| crystal | symmetry | theory | result |
|---|---|---|---|
| GaIn2La3Pt3 | Amm2 | DFT-PBEsol | electronic DOS in a window of about ±0.4 eV centered on the Fermi energy 0.643 states/eV per atom; alloy formation enthalpy from the P-62m parent compounds LaPtIn and LaPtGa 1.117 meV atom⁻¹ |
| AgAu2Sn | P-6m2 | DFT-PBE | electronic DOS in a window of about ±0.4 eV centered on the Fermi energy 0.444 states/eV per atom |